Computed values

clean (111)-oriented nickel surface, recoil ejection of Ni from the surface, primary knock-on atom: outermost Ni with 9 Ni–Ni bonds to the surface, 6.479 eV along the outward normal, 0.62 nm² simulation cell, 0 K, one trajectory by r²SCAN molecular dynamics → force pulling the Ni atom back toward the surface at 119.49 fs 0.71 eV/Å, force pulling the Ni atom back toward the surface at 159.71 fs 0.39 eV/Å